{"compound": "Ti monomer on Ir(110)", "method": "DFT-PBEsol", "adatom–Ir bond length (shortest) at the lowest-barrier diffusion transition state [Å]": 2.34, "elevation above the unadsorbed surface's outermost atom at the activated state of the easiest hop [Å]": 1.19, "q_Bader(TS), lowest-barrier hop [e]": 1.29, "magnitude of the adatom's Hirshfeld magnetic moment (spin only) at the easiest hop's transition state [Bohr magnetons]": 0.00}
{"compound": "Ge dangling bond (backed by three O) with As in place of the Ge near the interface of GeO2 on Ge(001)", "system": "3.6 Å into the a-GeO2 from interface 2", "method": "DFT-HSE06", "remark": "one site in one model; shallow levels aren't counted", "q for all E_F within the Ge band gap [e]": 0.00}